Computed values

Formula	Space group	Method	Voigt–Reuss–Hill shear modulus [GPa]	Polycrystalline Young's modulus (Hill) [GPa]	Elastic stiffness c11 [GPa]	Elastic stiffness c12 [GPa]	Elastic stiffness c13 [GPa]	Elastic stiffness c33 [GPa]
rhombohedral GaAl₆N₇	R3m	MACE-MPA-0 (machine-learned potential)	113.1	284.8	379.2	120.7	88.82	416.3